Computed values

Formula & Symmetry & System & Method & Remark & Result \\
\hline
hydroxylated (010) surface of β-Ga2O3 with OH densities of 5.8 nm⁻² (terminal) and 5.8 nm⁻² (bridging) & - & surface Ga atom (bonded to 5 O, and to N of the adsorbate; 1.7 Å below the adsorbate-free surface's top heavy atom) beside the adsorbed product of the step O-H* + Ti(NMe2)4 → O-Ti(NMe2)3* + HNMe2, adsorbed at an areal density of 0.73/nm² & PBEsol ΔSCF on r²SCAN+rVV10 geometries & its lab check passed, but had no case like this; the product may have lower forms & ΔBE(Ga 2p3/2) vs. the substrate peak -0.39 eV \\
zinc blende Al0.75Sc0.25N with Zn on 8.33% of the cation sites and Ti on 8.33% of the cation sites & - & stress-free, one quasi-random Al28Sc12Ti4Zn4N48 cell & r²SCAN+rVV10 & - & average QTAIM atomic charge of Al 2.48 e; average QTAIM atomic charge of Sc 1.86 e; average QTAIM atomic charge of Zn 1.06 e; average QTAIM atomic charge of Ti 2.01 e; average QTAIM atomic charge of N -2.17 e \\
MgAl2O4 & Fd-3m & spinel structure, in tension along [100], other stresses relaxed & DFT-r2SCAN & - & Al-O bond length (most elongated bond of this type) under a tensile strain of 12.5% 2.092 Å; Al-O bond length (most elongated bond of this type) under a tensile strain of 15% 2.143 Å \\
reaction CH3N(CH)CH3* → N(CH3)2* + CH* on Al/Cu-terminated θ-CuAl2(101) & - & - & r²SCAN+rVV10//rev-vdW-DF2 & not checked against measurements & ΔE_r (each adsorbed species calculated separately) -0.61 eV \\
bare β-Si3N4(10-10) & - & surface N atom (bonded to 3 Si; 2.0 Å below the adsorbate-free surface's top heavy atom; N-Si 1.72 to 1.75 Å) beside reacted WF6 (split into F4W (on N) and 2 × F (on Si)), coverage 0.76 per nm² & r²SCAN on r²SCAN+rVV10 geometries & other products may be lower & ground-state Bader charge of N -2.32 e; N Bader charge (core-hole state, incl. hole charge) -1.74 e \\
(110) surface of germanium with every outermost atom terminated by a single hydrogen atom & - & etch step (*Ge)(*GeH)2GeBr + HBr(g) → (*GeH)2GeBr2 + *GeH (HBr breaking the Ge-Ge back bond), 1.36 nm² supercell & RPBE//r²SCAN+rVV10 & r2SCAN+rVV10 missed its lab check on barriers & E_a (from the adsorbed state) 2.00 eV; ΔE_TS vs. isolated reactants 1.98 eV; ΔE‡_rev 1.91 eV \\
an extra Mn atom in amorphous HfSiO4 & - & charge +2, mean over cells & PBEsol on r²SCAN geometries & not checked against measurements; a learned potential made the glass & diffusion barrier for 10 Å of travel starting at the global-minimum site 1.55 eV \\
thermal atomic layer deposition of Al3Ti from TiCl4 followed by Al(CH3)3 on the Al-terminated Al3Ti(110) surface & - & doses: 10 Pa for 2 s then 100 Pa for 10 s, with 5 s purges & a mean-field microkinetic model on r²SCAN+rVV10//rev-vdW-DF2 (worse than guessing on published processes) & this model missed its lab check; saturation is unsure, as dense layers rebuild the surface; the cycles deposit an excess of the co-reactant's metal, with solid C favoured; the co-reactant alone keeps depositing its own metal; not yet steady & net Al growth per cycle at 400 °C 10 atoms/nm² \\
H2* → 2 H* on EtCp-precovered Mo(110) (2.3 EtCp/nm²) & - & 1.75 nm² surface supercell & RPBE//rev-vdW-DF2 & the saddle has no imaginary mode on a rigid slab; the saddle is mainly another motion than the bond's breaking; the clean surface's cell may differ in width & transition-state destabilisation relative to the clean surface, both energies referenced to the gas (positive = less stable) 0.42 eV \\
cubic La2O3 & - & interstitial platinum (Pt_i) & DFT-r2SCAN & the guest may have taken a host atom's site; this charge state isn't settled & QTAIM charge of the Pt atom with the defect in the -3 charge state -1.15 e \\
wurtzite GaN with Li on 4.17% of the cation sites and Ti on 8.33% of the cation sites & - & stress-free, one quasi-random Ga42Ti4Li2N48 cell, lowest unconstrained path found for polarization reversal in 48 formula units & DFT-r2SCAN & not checked against measurements & barrier height for polarization switching 87.4 meV per formula unit \\
amorphous multicomponent oxide with In, Ga and Zn cations in a mole ratio of 3:1:2 & - & O atom (bonded to 1 In, 1 Ga and 2 Zn; 2.65 Å from the defect) at an O vacancy (charge +2; the missing O was bonded to 3 In; nearest metals In at 2.5 Å, In at 2.6 Å, In at 3.0 Å, Zn at 3.2 Å and Zn at 3.4 Å) & DFT-r2SCAN & such values missed their lab check; a learned potential made the glass; the sign means little, as η is near 1 & NQCC C_Q for ¹⁷O -3.87 MHz; EFG asymmetry parameter η 0.92 \\
a-InGaO (In:Ga = 1:5) & - & Ga atom (bonded to 4 O; 3.22 Å from the defect) at an O vacancy (charge +2; the missing O was bonded to 1 In and 2 Ga; nearest metals Ga at 1.9 Å, In at 2.2 Å, Ga at 2.3 Å, Ga at 3.2 Å and Ga at 3.3 Å) & DFT-r2SCAN & not checked against measurements; a learned potential made the glass; without the cell's charged background, about 0.2 eV higher per unit of positive charge; with the core hole its sign may differ & Ga 1s BE shift (initial state only) vs. mean Ga BE of the defect-free film 0.08 eV; Ga 1s binding energy shift without final-state effects, relative to the same atom in the absence of the defect -0.05 eV \\
Ge vacancy near the SiO2/strained Si0.5Ge0.5(001) interface (in-plane lattice parameter of Si) & - & d_int = 2.0 Å in Si0.5Ge0.5 (interface #2), 1NN shell: 1 Ge, 3 Si & DFT-HSE06 & one site in one model; the defect moves or rebonds away from this site; this method missed its lab check & isotropic 29Si hyperfine splitting constant of the atom bearing the most spin density, in the -1 charge state -215.5 MHz \\
Ta & Im-3m & Zn on Ta's site at the coherent twin boundary on (112), after sliding sideways from the ideal structure & RPBE on r²SCAN geometries & not checked against measurements; the reference site may not be converged & E_seg at the site nearest the fault plane, negative for binding -0.065 eV \\
aqueous conversion of [Ti(C2O4)3]²⁻ (distorted octahedral, singlet, ligand bound by 6 carboxyl O) to [Ti(C2O4)3(H2O)]²⁻ (capped octahedral, singlet, ligand bound by 6 carboxyl O) & - & balanced by liquid water; ligand, in any protonation state: oxalate & r²SCAN-D4/SMD//B3LYP-D4 with no outer waters & not checked against measurements & ΔG° at 25 °C 27.6 kJ mol⁻¹ \\
amorphous In2O3 & - & In atom (bonded to 4 O; 3.12 Å from the defect) at interstitial H (charge -1; as H on metal; nearest metals In at 1.9 Å, In at 2.8 Å, In at 2.8 Å, In at 3.1 Å and In at 3.5 Å) & DFT-r2SCAN & not checked against measurements; a learned potential made the glass; usually not the lowest form at this charge; without the cell's charged background, about 0.2 eV higher per unit of positive charge; with the core hole its sign may differ & In 1s BE shift (initial state only) vs. mean In BE of the defect-free film 0.47 eV; In 1s binding energy shift without final-state effects, relative to the same atom in the absence of the defect -0.02 eV \\
C substituting for O, with H added, near the a-HfO2/a-In3GaZn2O8 interface & - & within non-crystalline In3GaZn2O8, 2.5 Å from interface no. 1 & DFT-HSE06 & one site in one model; this method missed its lab check & C-13 Fermi contact hyperfine constant A_iso of the most spin-polarized atom, charge state +2 72.4 MHz \\
BN & F-43m & C on N's site next to a vacancy of N, charge +1, spin 1/2, about Cs symmetry, nucleus: B with 3 N at 1.57 Å and 1 C at 1.62 Å, 5.28 Å from the atom with the most spin & r²SCAN on HSE06 geometries & in a test radical the isotropic part was over 25% off the all-electron value & ¹¹B isotropic HFCC 13.1 MHz; dipolar hyperfine coupling T of ¹¹B (A∥ = a_iso + 2T) 2.02 MHz \\
deposition of MoSi2(s) from MoBr4(g) and 6 Si2Cl6(g), releasing 4 SiBrCl3(g) and 6 SiCl4(g) & - & - & RPBE//rev-vdW-DF2 & this method missed its lab check, putting depositions too far uphill & electronic contribution to the reaction energy -3.64 eV; Δ_rG at 200 °C, p_i = 1 bar for every gas -5.23 eV; Δ_rG at 300 °C, p_i = 1 bar for every gas -5.51 eV; Δ_rG at 400 °C, p_i = 1 bar for every gas -5.79 eV \\
InAlP2 (P-4m2) with Cd on 3.12% of the Al sites (3.4×10²⁰ cm⁻³) & - & ordered alloy, periodic array of neutral dopants, at the undoped r2SCAN lattice & DFT-r2SCAN & the same calculation in HSE06 missed its lab check & change in m_opt with SOC relative to without SOC (undoped host, RBA, matched hole density) 3 % \\
Ag diffusion along the Σ5 (210)[001] symmetric tilt grain boundary in fcc Ir & - & - & DFT-r2SCAN & this method missed its lab check & Ag_Ir–V_Ir pair migration barrier along [001] 2.02 eV; Ag_Ir–V_Ir pair migration barrier along [1-20] 2.36 eV; migration energy of the Ag interstitial or interstitialcy along [001] 1.99 eV; migration energy of the Ag interstitial or interstitialcy along [1-20] 2.67 eV \\
bilayer of ZrSSe (S-Zr-Se from the bottom) on ZrS2 in AbC AcB stacking & - & stacking sequence read from the bottom up, capital letters denote anions, lattice-matched by strain & HSE06-D3(BJ) on r²SCAN+rVV10 geometries & not checked against measurements & potential step ΔV (upper minus lower vacuum) -31.7 mV \\
2H-WSe2 (P63/mmc) with a substitutional Tc_W density of 6.7×10²⁰ cm⁻³ (4.17% of the W sublattice) & - & 3D bulk layered phase, charge-neutral ordered dopants, undoped r2SCAN+rVV10 cell, mm2 dopant site, no spin-orbit & LAK on r²SCAN+rVV10 geometries & not checked against measurements; another form is close in energy, and other methods may prefer it & mean energy of the second-lowest majority-spin Tc d level in the conduction band relative to the VBM 2.03 eV; lowest energy of the second-lowest majority-spin Tc d-like level lying in the conduction band, measured from the valence-band maximum 1.85 eV; top of the second-lowest majority-spin Tc d-derived conduction-band level, measured from the valence band maximum 2.30 eV; occupation of the second-lowest majority-spin Tc d level in the CB 0.0 %; percentage of the second-lowest majority-spin Tc d level in the conduction band residing on the Tc atom 36 % \\